Simulation summary

We ran r2SCAN on the (10-1) surface of WNiP6 [C2/m] (remark: perhaps lowered by a distortion) and found that its surface formation energy is 0.6 J/m².

We ran HSE06 on Zn₃Zr₂TiN₆ [No. 157] and found that its E_form is -1.0 eV atom⁻¹.

When CsPrS2 [P63/mmc] is calculated with HSEsol (remark: 4f moments left out), the magnetic moment per atom is 0.0 μ_B/atom.

We ran r2SCAN+U on Sr₂FeTiO₆ [No. 123] and found that its first-step weight loss due to O₂ release is 1.4 %.

When Na14LiCuSi16O16N16 [P1] (no spin) is calculated with r2SCAN, the calculated E_gap is 3.9 eV.

We ran r2SCAN on the point defect Heᵢ in ordered Hf₀.₇₅Zr₀.₂₅N [No. 194] and found that its single-atom helium binding energy in the host is -3.69 eV, its change in cell volume induced by one extra helium atom is 4.2 Å³ and its change in total magnetization of the cell upon insertion of one He atom is 0.00 Bohr magnetons.

We ran r2SCAN on BiAlSn₆O₁₆ [No. 3] and found that its E_form is -1.8 eV atom⁻¹.

When Rb₆PtTe₂(010) [No. 71] is calculated with r2SCAN+rVV10, the surface formation energy is 0.3 J/m².

We ran r2SCAN+rVV10 on dithallium oxide(112̄8) [No. 194] and found that its surface formation energy is 0.4 J/m².

When LiSrCaMg2AlN4 [P21/m] is calculated with r2SCAN, the average volume per atom is 13 Å3/atom.

When lithium tetrasilicate [No. 37] is calculated with r2SCAN+rVV10, the average volume per atom is 12 Å3/atom.

When Zr₄CoP [No. 124] is calculated with r2SCAN, the calculated E_gap is 0.0 eV.

We ran r2SCAN on copper(II) metaborate [No. 14] and found that its mean surface energy of the equilibrium morphology is 0.60 J/m², its area fraction of the dominant facet family in the Wulff shape is 26 %, its flatness of the equilibrium crystal shape is 1.66, its elongation of the Wulff shape is 1.07, its degree of sphericity of the equilibrium crystal habit is 0.88 and its formation energy of a 5 nm nanoparticle is -1.952 eV atom⁻¹.

When In₈W₇Se₁₅S₇ [No. 147] is calculated with r2SCAN, the magnetic moment per atom is 0.0 μ_B/atom.

When Li₅Ga₁₁Sb₆SiSe₉S₃ [No. 1] is calculated with r2SCAN+rVV10, the bulk modulus B0 is 41 GPa.

When NiNb2O6 [Pbcn] is calculated with r2SCAN+U, the E_form is -2.6 eV atom⁻¹.